Computed values

crystal, case, functional, remark, result
amorphous GaZnO_x (Ga/Zn = 1/2), "O atom (bonded to 2 Ga and 1 Zn; 2.76 Å from the defect) at interstitial H (charge -1; as a hydroxyl; nearest metals Ga at 2.4 Å, Ga at 2.6 Å, Zn at 2.6 Å, Zn at 2.8 Å and Zn at 3.0 Å)", r²SCAN, "such values missed their lab check; a learned potential made the glass; metals trap two of the electrons, and in HSE06 such forms are almost never as stable as charge +1", ¹⁷O C_Q 4.98 MHz; electric field gradient asymmetry parameter 0.82
amorphous GaZnO_x (Ga/Zn = 1/1), "O atom (bonded to 2 Ga and 1 Zn at 1.81 to 1.97 Å), pristine, quenched model 8", HSE06 on r²SCAN geometries, such values missed their lab check; a learned potential made the glass, ¹⁷O C_Q 5.09 MHz
amorphous In-Ga-Zn oxide (In:Ga:Zn = 3:2:1), "O atom (bonded to 3 In; 3.81 Å from the defect) at interstitial H (charge +1; as a hydroxyl; nearest metals Zn at 2.4 Å, Ga at 2.5 Å, Zn at 2.5 Å, In at 2.9 Å and In at 3.1 Å)", LAK on r²SCAN geometries, such values missed their lab check; a learned potential made the glass, ¹⁷O C_Q 4.33 MHz
"amorphous multicomponent oxide with In, Ga and Zn cations in a mole ratio of 2:1:3", "O atom (bonded to 2 In and 2 Zn; 3.06 Å from the defect) at an O vacancy with one H 3.6 Å away (charge -1; as H on metal; the missing O was bonded to 1 In, 2 Ga and 1 Zn; the metals nearest to the vacant site are Ga at 1.3 Å, In at 1.7 Å, Zn at 2.7 Å, Ga at 3.1 Å and Zn at 3.3 Å)", r²SCAN, "such values missed their lab check; a learned potential made the glass; metals trap two of the electrons, and in HSE06 such forms are almost never as stable as charge +1; the sign means little, as η is near 1", ¹⁷O C_Q -1.99 MHz; electric field gradient asymmetry parameter 0.93
amorphous In-Zn oxide (In:Zn = 2:1), "O atom (bonded to 3 In and 1 Zn at 2.07 to 2.20 Å), defect-free, quenched sample 8", HSE06 on r²SCAN geometries, such values missed their lab check; a learned potential made the glass, ¹⁷O C_Q 3.45 MHz
amorphous In-Ga-Zn oxide (In:Ga:Zn = 1:3:6), "O atom (bonded to 2 Ga and 1 Zn; 3.30 Å from the defect) at an O vacancy holding one H (charge -1; as H on metal; the missing O was bonded to 1 Ga and 3 Zn; nearest metals Zn at 1.5 Å, Ga at 1.7 Å, Zn at 2.0 Å, Zn at 2.3 Å and Ga at 3.4 Å)", HSE06 on r²SCAN geometries, "such values missed their lab check; a learned potential made the glass; metals trap two of the electrons, and in HSE06 such forms are almost never as stable as charge +1", ¹⁷O C_Q 5.86 MHz
amorphous In-Zn oxide (In:Zn = 1:2), "O atom (bonded to 2 In and 2 Zn; 3.23 Å from the defect) at interstitial H (charge -1; as H on metal; nearest metals Zn at 1.6 Å, In at 2.2 Å, Zn at 2.4 Å, In at 3.1 Å and Zn at 3.1 Å)", LAK on r²SCAN geometries, such values missed their lab check; a learned potential made the glass; usually not the lowest form at this charge, ¹⁷O C_Q 2.47 MHz
"amorphous multicomponent oxide with In, Ga and Zn cations in a mole ratio of 2:1:1", "O atom (of a hydroxyl; neighbours Zn at 2.02 Å (which has 4 O), In at 2.11 Å (6 O); H at 0.973 Å; 0.97 Å from the defect) at interstitial H (charge -1; as a hydroxyl; nearest metals Zn at 2.6 Å, Ga at 2.7 Å, In at 2.7 Å, In at 2.7 Å and Zn at 3.1 Å)", r²SCAN, "such values missed their lab check; a learned potential made the glass; it may ionize in a larger cell; metals trap two of the electrons, and in HSE06 such forms are almost never as stable as charge +1; the sign means little, as η is near 1", ¹⁷O C_Q 6.20 MHz; electric field gradient asymmetry parameter 0.98
amorphous InGaO_x (In/Ga = 2/1), "O atom (bonded to 3 In and 1 Ga at 1.89 to 2.33 Å), pristine, quenched model 4", r²SCAN, such values missed their lab check; a learned potential made the glass, ¹⁷O C_Q 3.14 MHz; electric field gradient asymmetry parameter 0.26
Ga2O3 in the amorphous state, "O atom (bonded to 3 Ga at 1.83 to 1.93 Å), pristine, quenched model 6", r²SCAN, such values missed their lab check; a learned potential made the glass, ¹⁷O C_Q 5.64 MHz; electric field gradient asymmetry parameter 0.57
amorphous In-Ga-Zn oxide (In:Ga:Zn = 2:3:1), "O atom (bonded to 1 In and 2 Ga; 2.71 Å from the defect) at an O vacancy holding one H (charge +1; as H on metal; the missing O was bonded to 2 In and 1 Ga; nearest metals Ga at 1.9 Å, In at 1.9 Å, In at 2.5 Å, Ga at 2.9 Å and Zn at 3.0 Å)", LAK on r²SCAN geometries, such values missed their lab check; a learned potential made the glass, ¹⁷O C_Q 5.55 MHz
amorphous GaZnO_x (Ga/Zn = 2/1), "O atom (bonded to 2 Ga and 1 Zn; 3.29 Å from the defect) at an O vacancy holding two H (charge 0; as two H on metals; the missing O was bonded to 3 Ga; nearest metals Ga at 1.8 Å, Ga at 2.1 Å, Ga at 2.2 Å, Zn at 3.4 Å and Ga at 3.5 Å)", HSE06 on r²SCAN geometries, such values missed their lab check; a learned potential made the glass, ¹⁷O C_Q 5.46 MHz
"amorphous multicomponent oxide with In, Ga and Zn cations in a mole ratio of 10:1:1", "O atom (bonded to 4 In; 3.02 Å from the defect) at interstitial H (charge -1; as H on metal; nearest metals In at 1.7 Å, Zn at 2.2 Å, Ga at 3.0 Å, In at 3.1 Å and In at 3.5 Å)", HSE06 on r²SCAN geometries, such values missed their lab check; a learned potential made the glass; usually not the lowest form at this charge; includes a lasting rearrangement of the glass, ¹⁷O C_Q -3.34 MHz
"amorphous multicomponent oxide with In, Ga and Zn cations in a mole ratio of 1:2:1", "O atom (bonded to 2 Ga and 1 Zn; 2.91 Å from the defect) at interstitial H (charge -1; as H on metal; nearest metals Ga at 1.6 Å, Zn at 2.2 Å, Zn at 2.6 Å, Ga at 3.1 Å and Ga at 3.2 Å)", HSE06 on r²SCAN geometries, such values missed their lab check; a learned potential made the glass; usually not the lowest form at this charge; includes a lasting rearrangement of the glass, ¹⁷O C_Q 5.20 MHz
amorphous In-Ga oxide (In:Ga = 3:1), "O atom (bonded to 3 In and 1 Ga at 1.95 to 2.45 Å), defect-free, quenched sample 7", HSE06 on r²SCAN geometries, such values missed their lab check; a learned potential made the glass, ¹⁷O C_Q -2.00 MHz
amorphous InZnO_x (In/Zn = 1/3), "O atom (bonded to 4 Zn; 3.09 Å from the defect) at an O vacancy with one H 3.7 Å away (charge -1; as H on metal; the missing O was bonded to 4 Zn; the metals nearest to the vacant site are Zn at 1.3 Å, Zn at 1.7 Å, Zn at 1.7 Å, Zn at 2.8 Å and In at 3.3 Å)", HSE06 on r²SCAN geometries, "such values missed their lab check; a learned potential made the glass; it may ionize in a larger cell; metals trap two of the electrons, and in HSE06 such forms are almost never as stable as charge +1; includes a lasting rearrangement of the glass", ¹⁷O C_Q 2.13 MHz